DFT results

According to AM05, Mg2CdZnO4 [Pm] (+3.38% shear strain between [001] and [010]) has an energy relative to the unstrained cell of 1.387 meV/atom and a shear stress of 1.000 GPa. According to DFT (PBEsol), a 2D form of SnZrTe4 (+1.6% biaxial strain in its plane) has an energy relative to the unstrained cell of 4.118 meV/atom and a mean in-plane stress, positive in tension of 0.862 N/m. At the EAM (force field) level, AlCu [R-3m] (-3% biaxial strain in the (0001) plane, other dimensions held) shows an energy relative to the unstrained cell of 32.03 meV/atom and a mean in-plane stress, positive in tension of -14.30 GPa. According to PET-MAD-S 1.6 (machine-learned potential), Ir2TiHfSi4 [Pm] (-1% uniaxial strain along [010]) has an energy relative to the unstrained cell of 0.298 meV/atom and a uniaxial stress, positive in tension of -0.644 GPa. According to MEAM (force field), Co6FeMn [P4/mmm] (+1.6% biaxial strain in the (110) plane, other dimensions held) has an energy relative to the unstrained cell of 7.866 meV/atom and a mean in-plane stress, positive in tension of 6.734 GPa. According to DFT (PBE), rutile tin dioxide (+3% biaxial strain in the (001) plane, other dimensions held) has an energy relative to the unstrained cell of 20.00 meV/atom and a mean in-plane stress, positive in tension of 7.582 GPa. At the r2SCAN meta-GGA level, BVO [P4/nbm] (+0.8% uniaxial strain along [100]) shows an energy relative to the unstrained cell of 0.279 meV/atom and a uniaxial stress, positive in tension of 0.876 GPa. According to DFT (PBEsol), Al2GaIn3N6 [P3m1] (-1% uniaxial strain along [0001]) has an energy relative to the unstrained cell of 1.026 meV/atom and a uniaxial stress, positive in tension of -2.395 GPa. According to DFT (PBEsol), InLi2Sb [P4/mmm] (+2.4% biaxial strain in the (001) plane) (remark: doubtful: the k-mesh, or the interpolation on it, may be too coarse) has an energy relative to the unstrained cell of 5.564 meV/atom and a mean in-plane stress, positive in tension of 1.819 GPa. According to MACE-MPA-0 (machine-learned potential), Cu2CdSnO4 [C2/m] (-0.75% biaxial strain in the (001) plane) has an energy relative to the unstrained cell of 1.023 meV/atom and a mean in-plane stress, positive in tension of -1.485 GPa. At the SevenNet-0+D3(BJ) (machine-learned potential) level, LuRbSe2 [R-3m] (+3% uniaxial strain along [0001], other dimensions held) shows an energy relative to the unstrained cell of 5.898 meV/atom and a uniaxial stress, positive in tension of 2.098 GPa. According to DFT (PBE), Ge5SiN8 [I-4] (-3% biaxial strain in the (001) plane) (remark: doubtful) has an energy relative to the unstrained cell of 16.14 meV/atom. At the r²SCAN+D3(BJ) level, AlB3N2P2 [P3m1] (+2.4% biaxial strain in the (0001) plane) (remark: doubtful) shows an energy relative to the unstrained cell of 17.66 meV/atom. At the PET-OMat-S (machine-learned potential) level, hexagonal BaVSe3 [P63/mmc] (+2% biaxial strain in the (0001) plane) shows an energy relative to the unstrained cell of 5.014 meV/atom and a mean in-plane stress, positive in tension of 1.506 GPa. At the PET-MAD-S 1.6 (machine-learned potential) level, PdPt3GeSi3 [Pm] (-0.8% biaxial strain in the (001) plane) shows an energy relative to the unstrained cell of 1.617 meV/atom and a mean in-plane stress, positive in tension of -2.052 GPa. According to MACE-MPA-0 (machine-learned potential), ZnCdTe2 [P3m1] (-2% uniaxial strain along [11-20]) has an energy relative to the unstrained cell of 1.794 meV/atom and a uniaxial stress, positive in tension of -0.871 GPa. At the DFT (PBE) level, Ga3In5N8 [P-4] (-0.5% biaxial strain in the (001) plane) shows an energy relative to the unstrained cell of 0.404 meV/atom and a mean in-plane stress, positive in tension of -0.832 GPa. According to SevenNet-l3i5 (machine-learned potential), GaAlCu2O4 [P-3m1] (-0.8% biaxial strain in the (10-10) plane) has an energy relative to the unstrained cell of 1.791 meV/atom and a mean in-plane stress, positive in tension of -3.372 GPa. At the PET-OMat-S (machine-learned potential) level, cobalt aluminide [P2_13] (+2.4% biaxial strain in the (111) plane) shows an energy relative to the unstrained cell of 10.14 meV/atom and a mean in-plane stress, positive in tension of 5.405 GPa. According to CHGNet 0.3.0 (machine-learned potential), InAl5N6 [Cm] (+1.2% biaxial strain in the (100) plane) has an energy relative to the unstrained cell of 2.433 meV/atom and a mean in-plane stress, positive in tension of 2.863 GPa. According to PBE+D3(BJ), Sb4SeTe5 [P1] (+1% biaxial strain in the (010) plane) (remark: doubtful: it relaxed to a cell whose proportions differ from the given one's by over 8%) has an energy relative to the unstrained cell of 1.167 meV/atom and a mean in-plane stress, positive in tension of 0.599 GPa. According to PET-OMat-S (machine-learned potential), Ru3RhCo2Al6 [Cm] (-3.6% biaxial strain in the (001) plane, other dimensions held) has an energy relative to the unstrained cell of 53.70 meV/atom and a mean in-plane stress, positive in tension of -20.34 GPa. At the DFT (PBE) level, WHfLi2O6 [R3] (+4.5% shear strain between [0001] and [1-100]) shows an energy relative to the unstrained cell of 5.814 meV/atom and a shear stress of 3.681 GPa. According to GFN1-xTB (tight binding), AlIn2P3 [P3m1] (+1.6% uniaxial strain along [0001]) has an energy relative to the unstrained cell of 1.817 meV/atom and a uniaxial stress, positive in tension of 1.516 GPa. At the DFT-LDA level, Sn2OH2 [C2/m] (+1.5% biaxial strain in the (010) plane) shows an energy relative to the unstrained cell of 1.640 meV/atom and a mean in-plane stress, positive in tension of 1.106 GPa. According to DFT (PBEsol), WVZrC2 [R3m] (+2.4% biaxial strain in the (0001) plane) has an energy relative to the unstrained cell of 16.60 meV/atom and a mean in-plane stress, positive in tension of 9.345 GPa. According to PET-OMat-S (machine-learned potential), Cu5Co6Ru3 [P3m1] (+1% uniaxial strain along [0001]) has an energy relative to the unstrained cell of 0.954 meV/atom and a uniaxial stress, positive in tension of 2.539 GPa. At the PET-MAD-S 1.6+D3(BJ) (machine-learned potential) level, PtZrSe4 [P2/c] (+0.5% biaxial strain in the (100) plane) shows an energy relative to the unstrained cell of 0.332 meV/atom and a mean in-plane stress, positive in tension of 0.429 GPa. According to rSCAN, wurtzite zinc selenide (+0.75% biaxial strain in the (0001) plane) has an energy relative to the unstrained cell of 0.822 meV/atom and a mean in-plane stress, positive in tension of 1.014 GPa. According to PET-OMAD-S (machine-learned potential), Al2Ta7TiC6 [P3m1] (-0.5% biaxial strain in the (0001) plane) has an energy relative to the unstrained cell of 0.786 meV/atom and a mean in-plane stress, positive in tension of -2.036 GPa. According to DFT (PBEsol), marcasite-type ruthenium diarsenide [Pnnm] (+0.8% biaxial strain in the (001) plane) has an energy relative to the unstrained cell of 2.644 meV/atom and a mean in-plane stress, positive in tension of 3.373 GPa. According to GFN1-xTB (tight binding), Al4PAs3 [Pmm2] (+2% biaxial strain in the (001) plane) has an energy relative to the unstrained cell of 4.239 meV/atom and a mean in-plane stress, positive in tension of 1.529 GPa.